Simulation summary

Task: estimate the r2SCAN meta-GGA result for GaAlP2 (space group Cm) (+1.2% uniaxial strain along [010]).
Answer: conduction-band effective mass 0.33 m0

Task: estimate the GGA-PBEsol result for Al₃PAs₂ (space group Imm2, No. 44) (+2% uniaxial strain along [010]).
Answer: conduction-band effective mass 0.32 m0

Q: What does GGA-PBE give for pyrochlore Y2Hf2O7 (space group Fd-3m) (remark: doubtful: the differences between the cells may be largely numerical noise or rounding)?
A: The conduction-band effective mass is 0.64 m0.

Q: What does GGA-PBE give for Zr₂SrBa₃O₈ (space group Amm2, No. 38) (remark: doubtful)?
A: The conduction-band effective mass is 0.54 m0.

Task: estimate the GGA-PBE result for Zr₂PbSnO₆ (space group Pmm2, No. 25) (-0.75% uniaxial strain along [010]).
Answer: conduction-band effective mass 0.36 m0

Q: What does r2SCAN meta-GGA give for GaAl2Sb3 (space group I-4m2) (+0.5% uniaxial strain along [001])?
A: The conduction-band effective mass is 0.12 m0.

Task: estimate the DFT-LDA result for Al₂Ga₂P₃As (space group Cm, No. 8).
Answer: conduction-band effective mass 0.13 m0

Task: estimate the GGA-PBE result for B₂AlAs₃ (space group Imm2, No. 44).
Answer: conduction-band effective mass 0.35 m0

Task: estimate the GGA-PBEsol result for Hf₂SrBaO₆ (space group Amm2, No. 38).
Answer: conduction-band effective mass 0.46 m0

Task: estimate the r²SCAN+D3(BJ)-ATM result for InScSiGeO₇ (space group P1, No. 1) (+2.4% biaxial strain in the (001) plane).
Answer: conduction-band effective mass 0.44 m0

Task: estimate the GGA-PBE result for HgCd₂Mg₂Se₅ (space group P3m1, No. 156) (remark: doubtful: the gap is so narrow that the bands may be inverted).
Answer: conduction-band effective mass 0.06 m0

Q: What does GGA-PBEsol give for AlInCu₂Te₄ (space group I-4, No. 82) (+2.4% uniaxial strain along [110], other dimensions held)?
A: The conduction-band effective mass is 0.06 m0.

Task: estimate the r²SCAN+D3(BJ) result for HgCd₆Te₇ (space group R3m, No. 160).
Answer: conduction-band effective mass 0.06 m0

Task: estimate the GGA-PBEsol result for NbTaK₂O₆ (space group P4/mmm, No. 123) (+3.6% shear strain between [100] and [001]) (remark: doubtful).
Answer: conduction-band effective mass 0.39 m0

Task: estimate the GGA-PBEsol result for ZrHfGe₂O₈ (space group Cm, No. 8) (on the lattice of HfZrTi2O8).
Answer: conduction-band effective mass 0.56 m0

Task: estimate the GGA-PBE result for InScO₃ (space group R3c, No. 161).
Answer: conduction-band effective mass 0.39 m0